DFT results

Compound; Symmetry; Method; Result
Sc3AgGa2; P4/mmm; r²SCAN; "interband ε2 (3 eV) 14; interband ε2 (5 eV) 8.3"
ZrCuKSe3; Cmcm; r²SCAN; "field gradient Vzz (K) -0.78 ×10²¹ V/m²; field gradient's asymmetry (K) 0.61; quadrupole coupling size (K) 1.14 MHz; highest NQR line (K) 0.607 MHz; field gradient Vzz (Cu) 0.98 ×10²¹ V/m²; field gradient's asymmetry (Cu) 0.10"